Relaxed structures from a DFT study of the aqueous cleavage of the Si-O bond of Si(CH3)(OH)2-OSiH3 (a cluster model of a low-k organosilicate) by HF with HCl; 3 further explicit waters, its parts already together

They can include metastable forms and fragments. Learned potentials proposed many of the starting structures.

The reactants' complex (1 C, 1 Cl, 1 F, 16 H, 6 O and 2 Si atoms, singlet), relaxed in B3LYP-D4 in a continuum of water:
27
pbc="F F F"
C -1.317 2.284 0.125
Si -0.628 0.595 0.031
O 0.888 0.532 0.65
O -1.581 -0.463 0.987
O -0.702 -0.056 -1.445
Si -0.043 -0.898 -2.704
F 1.445 2.305 -2.877
Cl 1.499 -1.964 2.342
O 2.841 1.512 -1.011
O -1.064 -2.883 0.766
O -1.087 -0.502 3.429
H -1.39 2.61 1.175
H -2.32 2.321 -0.328
H -0.663 2.988 -0.413
H 2.219 1.119 -0.35
H -1.47 -0.384 2.041
H 1.43 -0.948 -2.562
H -0.594 -2.274 -2.683
H -0.42 -0.224 -3.965
H -1.454 -1.509 0.801
H -0.208 -0.946 3.347
H 2.017 1.975 -2.133
H 3.407 0.778 -1.299
H -0.898 -3.21 -0.133
H -0.18 -2.843 1.208
H -0.909 0.359 3.842
H 1.182 -0.273 1.158
